Ag<sub>3</sub>V<sub>2</sub> (I4/mmm) | PBEsol | elastic modulus C<sub>33</sub>: 193.5 GPa | elastic modulus C<sub>44</sub>: 74.93 GPa | VRH Poisson's ratio: 0.368 | polycrystalline longitudinal elastic wave velocity v<sub>l</sub>: 4.791 km/s | speed of sound (shear waves, polycrystal): 2.189 km/s | Θ<sub>D</sub> (elastic): 296.9 K
CdCa<sub>2</sub>NSb (P4/mmm) | PBEsol | elastic modulus C<sub>33</sub>: 127.0 GPa | elastic modulus C<sub>44</sub>: 51.52 GPa | VRH Poisson's ratio: 0.221 | polycrystalline longitudinal elastic wave velocity v<sub>l</sub>: 4.995 km/s | speed of sound (shear waves, polycrystal): 2.990 km/s | Θ<sub>D</sub> (elastic): 357.6 K
Ti2SSeTe2 (P3m1, No. 156) | rVV10 | elastic modulus C<sub>33</sub>: 39.32 GPa | elastic modulus C<sub>44</sub>: 9.13 GPa | VRH Poisson's ratio: 0.274
CuNiBaSi (P6<sub>3</sub>mc) | PBEsol | elastic modulus C<sub>33</sub>: 113.6 GPa | elastic modulus C<sub>44</sub>: 12.77 GPa | VRH Poisson's ratio: 0.322 | polycrystalline longitudinal elastic wave velocity v<sub>l</sub>: 4.338 km/s | speed of sound (shear waves, polycrystal): 2.224 km/s | Θ<sub>D</sub> (elastic): 273.8 K
PtRh<sub>2</sub>Mo<sub>3</sub> (P-6m2) | PBEsol | elastic modulus C<sub>33</sub>: 547.6 GPa | elastic modulus C<sub>44</sub>: 143.8 GPa | VRH Poisson's ratio: 0.326 | polycrystalline longitudinal elastic wave velocity v<sub>l</sub>: 5.833 km/s | speed of sound (shear waves, polycrystal): 2.962 km/s | Θ<sub>D</sub> (elastic): 405.0 K
NbCaB<sub>4</sub> (P6/mmm) | HSE06 | elastic modulus C<sub>33</sub>: 379.6 GPa | elastic modulus C<sub>44</sub>: 171.1 GPa | VRH Poisson's ratio: 0.126 | polycrystalline longitudinal elastic wave velocity v<sub>l</sub>: 9.846 km/s | speed of sound (shear waves, polycrystal): 6.440 km/s | Θ<sub>D</sub> (elastic): 963.9 K
VYS<sub>4</sub> (I4<sub>1</sub>/amd) | PBEsol | elastic modulus C<sub>33</sub>: 132.5 GPa | elastic modulus C<sub>44</sub>: 21.80 GPa | VRH Poisson's ratio: 0.351 | polycrystalline longitudinal elastic wave velocity v<sub>l</sub>: 5.244 km/s | speed of sound (shear waves, polycrystal): 2.513 km/s | Θ<sub>D</sub> (elastic): 294.8 K
Hf<sub>3</sub>N (P6<sub>3</sub>22) | HSEsol | elastic modulus C<sub>33</sub>: 335.2 GPa | elastic modulus C<sub>44</sub>: 91.58 GPa | VRH Poisson's ratio: 0.271 | polycrystalline longitudinal elastic wave velocity v<sub>l</sub>: 4.706 km/s | speed of sound (shear waves, polycrystal): 2.637 km/s | Θ<sub>D</sub> (elastic): 339.3 K
Pb<sub>2</sub>AgLiI<sub>6</sub> (R3) | PBEsol | elastic modulus C<sub>33</sub>: 28.96 GPa | elastic modulus C<sub>44</sub>: 7.44 GPa | VRH Poisson's ratio: 0.370 | polycrystalline longitudinal elastic wave velocity v<sub>l</sub>: 2.262 km/s | speed of sound (shear waves, polycrystal): 1.027 km/s | Θ<sub>D</sub> (elastic): 104.3 K
ordered Ta<sub>0.5</sub>Nb<sub>0.5</sub>Mo<sub>3</sub> (P4/mmm) | PBEsol | elastic modulus C<sub>33</sub>: 466.8 GPa | elastic modulus C<sub>44</sub>: 92.22 GPa | VRH Poisson's ratio: 0.308 | polycrystalline longitudinal elastic wave velocity v<sub>l</sub>: 6.077 km/s | speed of sound (shear waves, polycrystal): 3.199 km/s | Θ<sub>D</sub> (elastic): 424.4 K
Mg4Rh3Cu (R-3m) | PBEsol | elastic modulus C<sub>33</sub>: 227.5 GPa | elastic modulus C<sub>44</sub>: 46.27 GPa | VRH Poisson's ratio: 0.293 | polycrystalline longitudinal elastic wave velocity v<sub>l</sub>: 5.318 km/s | speed of sound (shear waves, polycrystal): 2.878 km/s | Θ<sub>D</sub> (elastic): 391.1 K
InMgRbBr<sub>6</sub> (P312) | HSE06 | elastic modulus C<sub>33</sub>: 13.72 GPa | elastic modulus C<sub>44</sub>: 5.12 GPa | VRH Poisson's ratio: 0.304 | polycrystalline longitudinal elastic wave velocity v<sub>l</sub>: 2.488 km/s | speed of sound (shear waves, polycrystal): 1.321 km/s | Θ<sub>D</sub> (elastic): 132.7 K